Computed values

Formula & Space group & Case & Method & Result \\
\hline
ordered AlP₀.₅As₀.₅ & Pmc2₁, orthorhombic & under an applied pressure of 2 GPa & DFT-LDA & calculated band gap 1.55 eV \\
MnSi₂ & P4/mmm, tetragonal & - & rVV10 & formation energy -0.23 eV per atom \\
Pb₃HgSe₄ & P4/mmm, tetragonal & - & PET-OMat-S (machine-learned potential) & volume 28.7 Å³ per atom \\
SnBr₂I₂ & C2/c, monoclinic & - & MGGAC & hole mass (harmonic mean over directions) 2.171 m_e \\